Computed values

formula & space group & functional & result \\
\hline
RbK3Na2I6 & C2/m & r2SCAN+rVV10 & energy above hull 21 meV/atom; cohesive energy 2.82 eV/atom; density 3.45 g/cm³; formation energy with spin-orbit coupling -1.587 eV/atom \\
NiCuAl & Pnma & r2SCAN meta-GGA & absorption of a small sphere in water (400 to 700 nm) 22 μm²/μm³; absorption of a small sphere in water (700 to 1350 nm) 4.8 μm²/μm³ \\